r2SCAN+rVV10 run on barium iodide in P-62m finished: lowest optical vibration = 37 cm⁻¹, top vibration frequency = 130 cm⁻¹
r2SCAN+rVV10 run on KTaTe2 in R3m finished: net magnetic moment = 0.0 μB per atom
r2SCAN+rVV10 run on cesium metaarsenite in P21 finished: volume = 23 Å³ per atom
rev-vdW-DF2 run on Na2Tl2OBr2 in I4/mmm finished: net magnetic moment = 0.0 μB per atom
HSE06 hybrid DFT run on titanium orthosilicate in Cmmm finished: theoretical least direct gap = 2.67 eV
PBEsol, Reuss's bound at 300 K run on AgZn3 in P63/mmc finished: Reuss bulk modulus at 300 K by PBEsol = 95 GPa
r2SCAN meta-GGA run on Er3Sc in Pm-3m finished: volume = 29 Å³ per atom
HSE06 hybrid DFT run on PdAsP in Cc finished: theoretical band gap = 1.0 eV [measured: PdAsP (phase not stated): band gap = 0.45 eV]